DFT results

| Crystal | Space group | Functional | CBM effective mass [m₀] |
|---|---|---|---|
| C12H9ClN4OS | P-1 | r2SCAN+rVV10 | 3.40 |
| RbPdH (rubidium palladium hydride) | Cmcm, no. 63 | r2SCAN | 0.58 |
| SrFeOSe | Cmc2$_{1}$, no. 36 | r2SCAN | 1.30 |
| AcNiF$_{6}$ (actinium nickel fluoride) | C2/m, no. 12 | r2SCAN+U | 1.90 |
| C$_{26}$H$_{20}$Mn$_{2}$N$_{4}$O$_{12}$P$_{2}$ | P-1, no. 2 | r2SCAN+rVV10 | 3.00 |
| C$_{10}$H$_{6}$Cl$_{4}$O$_{2}$P$_{2}$ | P2$_{1}$, no. 4 | r2SCAN+rVV10 | 9.60 |
| NdAlGe$_{2}$O$_{7}$ | P2$_{1}$/c, no. 14 | r2SCAN | 0.42 |
| V$_{2}$Te$_{2}$O$_{7}$F$_{2}$ | P-1, no. 2 | r2SCAN+U+rVV10 | 2.40 |